Compound  System  Method  Remark  Result
In–P bond cleavage in In(OH)2(H2O)-PH2 (a cluster model of InP) by HCl in aqueous solution  3 further explicit waters, etchant at 1 mol/L, its parts already together, a path on which the metal first binds the new group  DLPNO-CCSD(T)/CBS//B3LYP-D4 plus ωB97M-V/SMD solvation  this method missed its lab check; the change with temperature is unreliable; the metal has fewer neighbors than in many solids, so may react far more easily than its film; the metal may hold too few waters; ωB97M-V's barriers on metals are below measured ones  lg(k/s⁻¹) per bond from Eyring theory at 80 °C and c(preassociated etchant) = 1 mol/L -1.3
Ge–Si bond oxidation in GeH3-SiH3 (SiGe cluster model) by aqueous H2O2  3 further explicit waters, etchant at 1 mol/L, multistep oxidation  r²SCAN-D4/SMD//B3LYP-D4  this method missed its lab check; the change with temperature is unreliable; ωB97M-V's barriers for Ge and SiGe are far above those from measured etch rates  log10 of the per-bond transition state theory rate in s⁻¹ at 80 °C in 1 M etchant -1.9
SnO2 etching in water (cluster Sn(OH)3-OSn(OH)3, Sn-O bond broken by 2 HF)  3 further explicit waters, etchant at 1 mol/L, its parts already together, a path on which the metal first binds the new group  r²SCAN-D4/SMD//B3LYP-D4  this method missed its lab check; the change with temperature is unreliable; the metal has fewer neighbors than in many solids, so may react far more easily than its film; the metal may hold too few waters; ωB97M-V's barriers on metals are below measured ones; forms with a further bridge, which can be much lower, were left out  lg(k/s⁻¹) per bond from Eyring theory at 80 °C and c(preassociated etchant) = 1 mol/L 2.9
nucleophilic cleavage of the Si–O bond in SiH3-OH by aqueous F⁻  3 further explicit waters, etchant at 1 mol/L, associative path  LC-ωPBE-D3(BJ)/SMD//B3LYP-D4  this method missed its lab check; the change with temperature is unreliable; rough, as its top isn't a saddle  log10 of the per-bond transition state theory rate in s⁻¹ at 80 °C in 1 M etchant -1.2
Si–O bond cleavage in Si(OH)3-OSi(OH)3 (SiO2 cluster model) by HF with HCl in aqueous solution  3 further explicit waters, etchant at 1 mol/L, its parts already together, associative path  PBE0-D3(BJ)/SMD//B3LYP-D4  this method missed its lab check; the change with temperature is unreliable  lg(k/s⁻¹) per bond from Eyring theory at 80 °C and c(preassociated etchant) = 1 mol/L 3.7
Si–Si backbond cleavage by aqueous OH⁻ at SiF-Si in the H-terminated Si9 dimer cluster model of Si(100)  3 further explicit waters, etchant at 1 mol/L, associative path  r²SCAN-D4/SMD//B3LYP-D4  this method missed its lab check; the change with temperature is unreliable  log10 of the per-bond transition state theory rate in s⁻¹ at 80 °C in 1 M etchant 6.4
H2PO4⁻-assisted hydrolysis of the Si–O bond in Si(OH)2F-OSiH3 (SiO2 cluster model) in aqueous solution  3 further explicit waters, etchant at 1 mol/L, associative path  LC-ωPBE-D3(BJ)/SMD//B3LYP-D4  this method missed its lab check; the change with temperature is unreliable  log10 of the per-bond transition state theory rate in s⁻¹ at 80 °C in 1 M etchant 4.0; log10 of the per-bond transition state theory rate in s⁻¹ at 160 °C in 1 M etchant 3.7
the aqueous cleavage of the Hf-O bond of Hf(OH)3-OSi(OH)3 (a cluster model of a silicate of Hf) by HF  3 further explicit waters, etchant at 1 mol/L, a path on which the metal first binds the new group  r²SCAN-D4/SMD//B3LYP-D4  this method missed its lab check; the change with temperature is unreliable; the metal has fewer neighbors than in many solids, so may react far more easily than its film; the metal may hold too few waters; ωB97M-V's barriers on metals are below measured ones; forms with a further bridge, which can be much lower, were left out  log10 of the per-bond transition state theory rate in s⁻¹ at 80 °C in 1 M etchant 4.4
Ge–O bond cleavage in GeF3-OSiH3 (a cluster model of SiGe oxide) by H3PO4 in aqueous solution  3 further explicit waters, etchant at 1 mol/L, associative path  ωB97M-V/C-PCM//B3LYP-D4  this method missed its lab check; the change with temperature is unreliable  log10 of the per-bond transition state theory rate in s⁻¹ at 80 °C in 1 M etchant 4.2; log10 of the per-bond transition state theory rate in s⁻¹ at 160 °C in 1 M etchant 4.8
the aqueous cleavage of the Si-O bond of Si(OH)3-OB(OH)2 (a cluster model of borosilicate glass) by HF2⁻  3 further explicit waters, etchant at 1 mol/L, associative path  PBE0-D3(BJ)/SMD//B3LYP-D4  this method missed its lab check; the change with temperature is unreliable  log10 of the per-bond transition state theory rate in s⁻¹ at 80 °C in 1 M etchant 5.3
aqueous-phase OH⁻ attack cleaving the B–O linkage of a BF2-OSi(OH)3 cluster representing borosilicate glass  3 further explicit waters, etchant at 1 mol/L, associative path  DLPNO-CCSD(T)/CBS//B3LYP-D4 plus ωB97M-V/SMD solvation  this method missed its lab check; the change with temperature is unreliable; rough, as its top isn't a saddle  log10 of the per-bond transition state theory rate in s⁻¹ at 80 °C in 1 M etchant -0.9
HF-induced Ge-Ge bond breaking in GeHF2-GeH3 (a germanium cluster model) in water  3 further explicit waters, etchant at 1 mol/L, associative path  LC-ωPBE-D3(BJ)/SMD//B3LYP-D4  this method missed its lab check; the change with temperature is unreliable; the vibrations don't confirm a saddle; ωB97M-V's barriers for Ge and SiGe are far above those from measured etch rates  log10 of the per-bond transition state theory rate in s⁻¹ at 80 °C in 1 M etchant -14.5
Si-H cleavage by H2O(l) in SiH2F-H  3 further explicit waters, in pure water, associative path  DLPNO-CCSD(T)/CBS//B3LYP-D4 plus ωB97M-V/SMD solvation  this method missed its lab check; the change with temperature is unreliable  per-bond log10 TST rate (rate in s⁻¹) in water alone at T = 80 °C -0.6; per-bond log10 TST rate (rate in s⁻¹) in water alone at T = 160 °C 0.7
Si-N bond scission by aqueous HF in Si(NHSiH3)2F-NHSiH3 (a model cluster for Si3N4)  3 further explicit waters, etchant at 1 mol/L, associative path  PBE0-D3(BJ)/SMD//B3LYP-D4  this method missed its lab check; the change with temperature is unreliable; ωB97M-V's Si-N barriers are far below those from measured etch rates  log10 of the per-bond transition state theory rate in s⁻¹ at 80 °C in 1 M etchant 3.7
aqueous cleavage of the Sn-O bond of Sn(CH3)(OH)2-OSn(OH)2CH3 (a cluster model of a tin-oxo resist) by OH⁻  3 further explicit waters, etchant at 1 mol/L, hydrolysis  PBE0-D3(BJ)/SMD//B3LYP-D4  this method missed its lab check; the change with temperature is unreliable; rough, as its top isn't a saddle; the metal has fewer neighbors than in many solids, so may react far more easily than its film; the metal may hold too few waters; ωB97M-V's barriers on metals are below measured ones; forms with a further bridge, which can be much lower, were left out  log10 of the per-bond transition state theory rate in s⁻¹ at 80 °C in 1 M etchant 8.9
aqueous cleavage of the Si-Si bond of SiH(OSiH3)(SiH3)-SiH3 (a cluster model of silicon's native oxide) by F⁻  3 further explicit waters, etchant at 1 mol/L, associative path  PBE0-D3(BJ)/SMD//B3LYP-D4  this method missed its lab check; the change with temperature is unreliable; B3LYP-D4 and ωB97M-V disagree, so the saddle may be misplaced  log10 of the per-bond transition state theory rate in s⁻¹ at 80 °C in 1 M etchant 0.1